DFT results

the Gd₅Si₃–6H-SiC(0001) interface was studied in r²SCAN with HSE06 band edges (remark: this method failed its lab check; 4f levels left out), where its electron barrier equals 0.83 eV and its hole barrier equals 2.08 eV.
Within r²SCAN+rVV10, P63/mmc Ti3SiC2(10-12) on Im-3m Cr(100) is found to have a work of separation of 3.41 J/m², a shortest distance across of 2.01 Å and a contact potential of 0.89 eV.
Within r²SCAN+rVV10, a ZrSe₂/W₀.₂₅Mo₀.₇₅S₂ van der Waals heterostructure is found to have a binding energy of 15.59 meV/Å², a spacing of 3.411 Å and an interface dipole of 0.029 eV.
Pnma Sb₂Se₃(100) covered by P3̄m1 Ag₂F(101̄0) was studied in r²SCAN+rVV10 with HSE06 band edges (remark: this method failed a lab check: a barrier's change between two metals on one substrate), where its electron barrier equals 0.23 eV and its hole barrier equals 1.11 eV.